Calculated properties

Compound; Symmetry; Functional; Lowest ω_opt(Γ) (< 0 if imaginary) [cm^-1]
BaY4In5; P4/mmm, #123; PET-MAD-S 1.6 (machine-learned potential); 38.90
MgScZnIn; F-43m, #216; PET-OMat-S (machine-learned potential); 106.2